[r²SCAN] orthorhombic CsRbCoH₅ (Ama2, #40): formation energy = -0.19 eV atom⁻¹
[HSE06+D3] triclinic Ga₂Te₅(NH₂)₂ (P1, #1): formation energy = -0.32 eV atom⁻¹
[r²SCAN+rVV10] monoclinic NaTlO (C2/m, #12): formation energy = -1.10 eV atom⁻¹
[r²SCAN+rVV10] WOBrF (Immm): formation energy = -1.80 eV atom⁻¹
[r²SCAN] orthorhombic SrCaSi (Pnma, #62): formation energy = -0.55 eV atom⁻¹
[r²SCAN+D4] monoclinic AcGeTe₆ (Cm, #8): formation energy = -0.55 eV atom⁻¹
[r²SCAN] cubic CsY(SeO₃)₂ (Pa3̄, #205): formation energy = -1.93 eV atom⁻¹
[r²SCAN] tetragonal BeAl₂S₄ (I4̄2m, #121): formation energy = -1.25 eV atom⁻¹
[r²SCAN+rVV10] NaCdP (P63/mmc): formation energy = -0.38 eV atom⁻¹
[r²SCAN+rVV10] ThBN (Cmcm): formation energy = -1.40 eV atom⁻¹
[r²SCAN] tetragonal La₂BiThO₄ (P4/mmm, #123): formation energy = -3.40 eV atom⁻¹
[HSE06+D3] orthorhombic Cs₂Se (Pnma, #62): formation energy = -1.29 eV atom⁻¹